Simulation summary

r2SCAN run on cubic AuPtY₂ [Fm-3m] finished: near-Fermi-level density of states (DOS, window half-width ≈ 0.2 eV) = 0.608 states/eV per atom, average band velocity magnitude at E_F = 6.461 10⁵ m/s, modulus of rigidity (Hill average) = 34.57 GPa, Young's modulus (Voigt–Reuss–Hill average) = 93.68 GPa, single-crystal elastic constant C11 = 155.6 GPa, single-crystal elastic constant C12 = 83.86 GPa
LDA run on Pd4NiAu [P4/mmm] finished: near-Fermi-level density of states (DOS, window half-width ≈ 0.2 eV) = 1.411 states/eV per atom, degree of spin polarisation around E_F = -31.78 %, largest on-site spin moment = 0.786 Bohr magnetons
r2SCAN-L run on MnP-type tungsten phosphide [Pnma], +2% biaxial strain in the (010) plane, other dimensions held finished: near-Fermi-level density of states (DOS, window half-width ≈ 0.2 eV) = 0.504 states/eV per atom, strain-induced change in total energy = 19.04 meV atom⁻¹, average in-plane normal stress (+ tensile, − compressive) = 10.00 GPa
MS-B86bl run on D022 NbAl3 [I4/mmm], -1.5% uniaxial strain along [100] finished: near-Fermi-level density of states (DOS, window half-width ≈ 0.2 eV) = 0.151 states/eV per atom, average band velocity magnitude at E_F = 2.927 10⁵ m/s, strain-induced change in total energy = 2.483 meV atom⁻¹, applied uniaxial stress (σ > 0 for tension) = -3.229 GPa
r2SCAN+rVV10 run on HfPbSe3Te [P3m1] finished: near-Fermi-level density of states (DOS, window half-width ≈ 0.2 eV) = 0.163 states/eV per atom
HSEsol run on Hf2Si [I4/mcm] finished: near-Fermi-level density of states (DOS, window half-width ≈ 0.2 eV) = 0.333 states/eV per atom
LDA run on orthorhombic Ag₄PdRh [Pmmm] finished: near-Fermi-level density of states (DOS, window half-width ≈ 0.2 eV) = 0.578 states/eV per atom, degree of spin polarisation around E_F = -19.54 %, largest on-site spin moment = 0.431 Bohr magnetons
HSE06 run on hexagonal BiInO₂ [P6₃/mmc], -2.4% biaxial strain in the (11-20) plane finished: near-Fermi-level density of states (DOS, window half-width ≈ 0.2 eV) = 0.130 states/eV per atom, average in-plane normal stress (+ tensile, − compressive) = -6.304 GPa